Simulation summary

With DFT-r2SCAN, we obtain for a neutral Al-on-Zn antisite in Ca5Zn2Al in Fmmm (32-atom cell) a largest shift of a host atom of 0.043 Å. Calculations on a La2LuScO6(11-20) slab in No. 187 (3.8 Å slab) with DFT-HSE06 yield a mean distance to the nearest neighbour of 2.096 Å, a distance between the film's outermost nuclei of 2.233 Å and a shortest distance between two atoms of 1.950 Å. Calculations on Nb2CrFe3 in No. 194 with PBEsol+DMFT yield a largest lasting moment of a d shell in the paramagnet of 0.484 μB, a largest instantaneous moment of a d shell of 2.017 μB and a mass enhancement of the quasiparticles of 1.473. With DFT-PBEsol, we obtain for MnPd3Ga2 in P4/mmm a bulk modulus of 159 GPa. With DFT (LDA), we obtain for MgYRh4Sb2 in R-3m a calculated band gap of 0.00 eV. Calculations on a Bi_Sb center in BaInSb in No. 62 (1/8 substitution) with DFT-r2SCAN yield a substitution energy of 0.33 eV. Calculations on a Mo_W center (6-fold site) in a sheet of WSTe (1/12 substitution) with DFT-PBEsol yield a substitution energy of -0.37 eV. With r²SCAN+D3(BJ)-ATM, we obtain for a MgCu2(10-10) slab in No. 194 (8.5 Å slab) a density of states within about 0.2 eV of the Fermi level of 0.382 states/eV per atom. Calculations on a neutral V_Si center (next to 3 Ge, 3 Mo, 2 Si and 2 Ta) in TaMo3Ge4Si4 in No. 6 (24-atom simulation cell) with DFT-PBEsol yield a density of states within about 0.4 eV of the Fermi level of 0.426 states/eV per atom. With DFT-PBEsol, we obtain for a neutral F_i center in Ga5AlN6 in No. 21 (24-atom simulation cell) a largest shift of a host atom of 0.133 Å. With r²SCAN+D3(BJ), we obtain for a neutral V_Se center in MgCd3SeTe3 in No. 38 (32-atom cell, chemical potentials of the pure elements) a formation energy of 3.12 eV. With DFT-r2SCAN, we obtain for Sn substituting for Bi in BiGaO3 in Pmc21 (1 in 6) a substitution energy of 0.54 eV. With HSE12s, we obtain for NiAs-type IrSn in No. 194 a density of states within about 0.4 eV of the Fermi level of 0.309 states/eV per atom. Calculations on Fe13Sn2Ge in No. 123 with PET-OMat-S (machine-learned potential) yield a formation energy of 0.02 eV per atom. With DFT-PBEsol, we obtain for a Sc5SnBi4(100) slab in No. 87 (9.4 Å slab) a work function of 4.34 eV. With optB86b-vdW, we obtain for Br substituting for Se in rock-salt SnSe in Fm-3m (1 in 16) (remark: doubtful: it includes the strain energy of another functional's geometry) a substitution energy of 0.33 eV. Calculations on a neutral N_i center in Ti7TaC4 in No. 160 (24-atom simulation cell) with DFT-PBEsol yield a density of states within about 0.4 eV of the Fermi level of 0.489 states/eV per atom. With DFT-PBEsol, we obtain for a neutral Pt_i center in Ir2Pt6GeSi7 in No. 6 (32-atom cell, chemical potentials of the pure elements) a formation energy of 2.03 eV. With DFT-HSE06, we obtain for SnGe3Si10 in R3m a density of states within about 0.4 eV of the Fermi level of 0.050 states/eV per atom. Calculations on a slab model of the (001) surface of Mg3PdIn (around 9 Å in thickness, indices relative to the ordered structure's axes) with DFT-HSE06 yield a calculated band gap of 0.00 eV. Calculations on Ir4CuAl3 in No. 69 with r²SCAN+SOC (remark: doubtful) yield a density of states within about 0.4 eV of the Fermi level of 0.388 states/eV per atom. With DFT-PBEsol, we obtain for Fr2ScInCl6 in No. 225 a hole mass (harmonic mean over directions) of 0.596 m_e, a shear modulus (Hill average) of 7.61 GPa, a Young's modulus (Hill average) of 20.42 GPa, an elastic constant C11 of 46.06 GPa and an elastic constant C12 of 9.17 GPa. With PBEsol+D3(BJ), we obtain for As substituting for Ge in LiNbO3-type ZnGeO3 in R3c (1 in 8) (remark: doubtful: it includes the strain energy of another functional's geometry) a substitution energy of 2.79 eV. With r²SCAN+rVV10, we obtain for the (11-20) surface of CoOsF6 in R-3 (13.0 Å film) an electron affinity of 6.08 eV. Calculations on Hf substituting for Sc (site 4 of 4) in YSc4AlN6 in Pm (1 in 16) with MACE-MPA-0 (machine-learned potential) yield a substitution energy of -0.71 eV. With DFT-PBEsol, we obtain for V4Fe5Ga in No. 123 a density of states within about 0.2 eV of the Fermi level of 1.081 states/eV per atom, a spin polarisation near the Fermi level of 59.23 %, a shear modulus (Hill average) of 81.21 GPa, a Young's modulus (Hill average) of 218.5 GPa, an elastic constant C11 of 330.2 GPa and an elastic constant C12 of 186.5 GPa. With DFT-r2SCAN, we obtain for a neutral Eu vacancy in RbEuO2 in R-3m (28-atom cell, from the pure elements) (remark: doubtful: it includes the strain energy of another functional's geometry) a formation energy of 9.64 eV. Calculations on Ga16RhSe15 in No. 156 with HSE06+D3(BJ) yield a calculated widest gap near the Fermi level of 1.296 eV and a calculated gap between filled and empty levels of 0.000 eV. With DFT-r2SCAN, we obtain for a BaCdOS(11-20) slab in No. 186 (8.3 Å slab) a surface energy of 0.59 J/m². With DFT-PBEsol, we obtain for Au3Ag6In2 in No. 12 a density of states within about 0.4 eV of the Fermi level of 0.277 states/eV per atom. With DFT-HSE06, we obtain for a neutral Mg_Zn center in Mg3Pt4Zn in No. 139 (32-atom cell, chemical potentials of the pure elements) (remark: doubtful: it includes the strain energy of another functional's geometry) a formation energy of -0.44 eV. Calculations on Pt4Ag5 in No. 139 with DFT-PBEsol yield a density of states within about 0.2 eV of the Fermi level of 0.650 states/eV per atom, a shear modulus (Hill average) of 49.77 GPa, a Young's modulus (Hill average) of 136.4 GPa, an elastic constant C11 of 250.3 GPa, an elastic constant C12 of 118.1 GPa and an elastic constant C13 of 157.3 GPa.